{"formula": "beta-Si3N4", "case": "N vacancy adjacent to an O dopant on a N site, charge +1, spin 1/2, on the N site with 3 Si at a mean 1.73 Å and the N site with 3 Si at a mean 1.74 Å, about Cs symmetry, nucleus: Si with 3 N at 1.71 Å, 2.51 Å from the atom with the most spin", "xc": "r2SCAN on HSE06 geometries", "remark": "this charge is never the stable one; the isotropic part lacks core polarization", "isotropic ²⁹Si hyperfine parameter A_iso [MHz]": -285, "anisotropic HF interaction constant b for ²⁹Si (defined by A∥ = a + 2b) [MHz]": -26.7}
{"formula": "diamond cubic Si", "sg": "Fd-3m", "case": "C on Si's site next to S on Si's site, charge +1, spin 1/2, about C3v symmetry, nucleus: Si with 4 Si at 2.35 to 2.36 Å, 4.01 Å from the atom with the most spin, mean of 3 alike", "xc": "PBEsol on HSE06 geometries", "remark": "sensitive to the k-mesh; the isotropic part lacks core polarization", "isotropic ²⁹Si hyperfine parameter A_iso [MHz]": 1.77, "anisotropic HF interaction constant b for ²⁹Si (defined by A∥ = a + 2b) [MHz]": -0.89}
{"formula": "3C-SiC", "sg": "F-43m", "case": "carbon divacancy, 3C polytype, charge +1, spin 1/2, about Cs symmetry, nucleus: Si with 4 C at 1.88 to 1.89 Å, 3.05 Å from the atom with the most spin, mean of 2 alike", "xc": "hybrid DFT (HSE06)", "remark": "the isotropic part lacks core polarization", "isotropic ²⁹Si hyperfine parameter A_iso [MHz]": -16.8, "anisotropic HF interaction constant b for ²⁹Si (defined by A∥ = a + 2b) [MHz]": -2.39}
{"formula": "α-quartz SiO2", "case": "H interstitial adjacent to a Ga dopant on a Si site, charge -1, spin 1/2, about C1 symmetry, nucleus: Si with 4 O at 1.57 to 1.63 Å, 3.23 Å from the atom with the most spin", "xc": "hybrid DFT (HSE06)", "remark": "this charge is never the stable one; the isotropic part lacks core polarization", "isotropic ²⁹Si hyperfine parameter A_iso [MHz]": -15.4, "anisotropic HF interaction constant b for ²⁹Si (defined by A∥ = a + 2b) [MHz]": -1.38}
{"formula": "zinc-blende Si0.5Ge0.5", "case": "Si vacancy adjacent to a C dopant on a Si site, an ordered alloy, charge +1, spin 1/2, about Cs symmetry, nucleus: Si with 4 Ge at 2.39 to 2.47 Å, 2.47 Å from the atom with the most spin, mean of 2 alike", "xc": "r2SCAN on HSE06 geometries", "remark": "sensitive to the k-mesh; the isotropic part lacks core polarization", "isotropic ²⁹Si hyperfine parameter A_iso [MHz]": -16.9, "anisotropic HF interaction constant b for ²⁹Si (defined by A∥ = a + 2b) [MHz]": -3.64}